Calculated properties

Q: What does DFT (r2SCAN) give for ordered GdTa0.5Nb0.5O4 [P2]?
A: The calculated Eg is 3.9 eV.

Q: What does HSE06+D3(BJ) give for Pt2NbS4Se2 [C2/m]?
A: The density of states N(E) averaged over approximately EF ± 0.2 eV is 0.231 states/eV per atom.